DFT results

Q: What does DFT (r2SCAN) give for VNbGaCrO8 (Cm, #8)?
A: The electron effective mass m* is 1.63 m_e.

Task: estimate the hybrid DFT (HSE06) result for K2Mg2SbBi (P4mm, #99).
Answer: electron effective mass m* 0.12 m_e

Task: estimate the HSE06+D3(BJ) result for In3GaS4 (R3m).
Answer: electron effective mass m* 0.19 m_e

Q: What does hybrid DFT (HSE06) give for TaLuO4 (I41/a, #88) (remark: doubtful)?
A: The electron effective mass m* is 1.91 m_e.